Task: estimate the PBEsol ΔSCF on r2SCAN geometries result for yttrium on the cadmium site in CdTe (charge +1, atom: Te with 3 Cd at 2.89 Å and 1 Y at 2.95 Å, 3.0 Å from the defect) (remark: such values missed their lab check, which had only other elements).
Answer: Te 3d XPS chemical shift relative to the defect-free host 0.29 eV